* Sn3Si5Ge8 (R3m), P_Ge defect (site 4 of 8), 12.5% P: rev-vdW-DF2 density of states within about 0.4 eV of the Fermi energy 0.140 states/eV per atom
* Cu2HfAs2 (P-3m1), S_As defect, 1 in 18: r²SCAN density of states within about 0.4 eV of the Fermi energy 0.224 states/eV per atom
* CrZrCN (R3m), Hf_Zr defect, 14.3% Hf: r²SCAN (remark: not the ground state) density of states within about 0.4 eV of the Fermi energy 0.279 states/eV per atom, degree of spin polarisation around EF 60.19 %, net spin magnetic moment per cell 19.02 μ_B, maximum spin magnetic moment on a single atom 2.518 μ_B
* HfNb2B4 (Immm), V_B^{0} defect (3-fold site), 35-atom cell: r2SCAN+D3(BJ)-ATM density of states within about 0.4 eV of the Fermi energy 0.214 states/eV per atom
* CoNi7Ge4 (Pm), V_Ni^{0} defect (site 3 of 7), 24-atom cell: HSE density of states within about 0.4 eV of the Fermi energy 0.308 states/eV per atom
* MnRhCoGe (F-43m): r²SCAN density of states within about 0.4 eV of the Fermi energy 0.287 states/eV per atom, degree of spin polarisation around EF 66.28 %, maximum spin magnetic moment on a single atom 3.610 μ_B
* Sr2CaAl9 (R-3m), V_Al^{0} defect (site 3 of 3), 48-atom cell: r²SCAN density of states within about 0.4 eV of the Fermi energy 0.382 states/eV per atom
* copper(II) aluminate spinel: DFT-LDA density of states within about 0.4 eV of the Fermi energy 0.719 states/eV per atom, maximum spin magnetic moment on a single atom 0.000 μ_B
* YSb4Te7 (P-3m1): HSE06+D3(BJ) density of states within about 0.4 eV of the Fermi energy 0.367 states/eV per atom
* HfZr3Bi4 (Pmmn), Ta substituting for Hf, 1 in 4: GGA-PBEsol density of states within about 0.4 eV of the Fermi energy 0.606 states/eV per atom
* SrFe2PAs (I4mm), Ga_As defect, 1 in 5: GGA-PBEsol density of states within about 0.4 eV of the Fermi energy 0.679 states/eV per atom
* LuPtSn (P31m), neutral Pt-on-Sn antisite, 27-atom cell: HSE density of states within about 0.4 eV of the Fermi energy 0.372 states/eV per atom
* Ca2AuAg (Fm-3m): HSE12s density of states within about 0.4 eV of the Fermi energy 0.545 states/eV per atom
* fcc Ir (Fm-3m), Ta substituting for Ir, 1 in 27: OFR2 density of states within about 0.4 eV of the Fermi energy 0.880 states/eV per atom
* MnFe5PtPd (Amm2): GGA-PBEsol density of states within about 0.4 eV of the Fermi energy 0.952 states/eV per atom, degree of spin polarisation around EF -29.00 %, maximum spin magnetic moment on a single atom 3.264 μ_B
* PtNiPb2O6 (R3), vanadium at the Pb position (site 2 of 2), 1 in 6: BEEF-vdW (remark: not the ground state) density of states within about 0.4 eV of the Fermi energy 0.322 states/eV per atom, degree of spin polarisation around EF -21.30 %, net spin magnetic moment per cell 5.212 μ_B, maximum spin magnetic moment on a single atom 1.448 μ_B
* Sc2Rh5GaB2 (P4/mbm): r²SCAN density of states within about 0.4 eV of the Fermi energy 0.284 states/eV per atom
* MAX-phase Zr2InN, C_N defect, 1 in 8: GGA-PBEsol density of states within about 0.4 eV of the Fermi energy 0.395 states/eV per atom
* Pt5Cu2Ga (Pbam): GGA-PBEsol density of states within about 0.4 eV of the Fermi energy 0.635 states/eV per atom
* In4GaAlSb6 (Pmm2): DFT-LDA (remark: doubtful) density of states within about 0.4 eV of the Fermi energy 0.467 states/eV per atom
* YCu3O4 (Pm-3n), F substituting for O, 1 in 16: HSE density of states within about 0.4 eV of the Fermi energy 0.259 states/eV per atom
* Nb2Pt3S8Se2 (P-3m1), As_Se defect, 1 in 6: DFT-LDA density of states within about 0.4 eV of the Fermi energy 0.363 states/eV per atom
* La2Pd2Si3Ge (Amm2): SCAN+rVV10 density of states within about 0.4 eV of the Fermi energy 0.364 states/eV per atom
* TaNb2Mo3 (Pmma), Ta_Mo^{0} defect (site 2 of 3), 24-atom cell: r²SCAN density of states within about 0.4 eV of the Fermi energy 0.772 states/eV per atom
* Zr10AlSnSb4 (C2), neutral Zr vacancy (6-fold site), 32-atom cell: HSE density of states within about 0.4 eV of the Fermi energy 0.507 states/eV per atom
* WMnRu2 (Fm-3m), Mo_W defect, 1 in 8: GGA-PBEsol density of states within about 0.4 eV of the Fermi energy 0.614 states/eV per atom, degree of spin polarisation around EF 18.51 %, net spin magnetic moment per cell 35.71 μ_B, maximum spin magnetic moment on a single atom 3.518 μ_B
* SrRu4Sb12 (Im-3): GGA-PBEsol density of states within about 0.4 eV of the Fermi energy 0.638 states/eV per atom
* TaNb2N3 (Imm2): DFT-LDA density of states within about 0.4 eV of the Fermi energy 0.145 states/eV per atom
* ZrTaS2Te2 (P3m1): r²SCAN density of states within about 0.4 eV of the Fermi energy 0.450 states/eV per atom
* Fe11Si5 (Pm-3m): BEEF-vdW density of states within about 0.4 eV of the Fermi energy 0.864 states/eV per atom, degree of spin polarisation around EF 20.19 %, maximum spin magnetic moment on a single atom 2.627 μ_B
* Hf3Cu2Zn3 (P-62m), Cd_Cu defect, 1 in 6: HSE density of states within about 0.4 eV of the Fermi energy 0.536 states/eV per atom
* YPtAg2 (I4/mmm), neutral Pt-on-Y antisite, 36-atom cell: GGA-PBEsol density of states within about 0.4 eV of the Fermi energy 0.382 states/eV per atom